First-principles data

antipolar o-ZrO$_{2}$ (Pbca) with 12.5% Ga cation substitution compensated by 3.12% vacancies on the O sublattice, Zr$_{28}$Ga$_{4}$O$_{62}$ SQS supercell, one configuration, matched to the polar phase's (001) plane at -2% biaxial strain, own lowest-energy orientation by DFT-PBEsol (remark: not checked against measurements) => relative energy ΔE (vs. monoclinic film) 37.6 meV per formula unit